Sn7C [Pmm2] by r2SCAN meta-GGA => atomic volume 29.6 A^3/atom
HfAu4 [I4/m], uniaxial strain ∥ [001]: -0.5% by r2SCAN meta-GGA => atomic volume 17.8 A^3/atom
WRuCoIr [Pmmm] by HSE06 hybrid DFT (remark: without LO-TO splitting) => highest-frequency Γ mode without LO–TO splitting 244 1/cm
MgFeF6 [R-3], (0001)-plane biaxial strain: +2.4%, cell clamped out of plane by DFT (PBEsol) (remark: doubtful: two programs disagree under PBEsol) => average DOS within approximately ±0.2 eV of the Fermi level 0.528 states/eV per atom, electron spin polarization in an energy window around E_F 99.56 %, maximum local spin moment 3.164 μ_B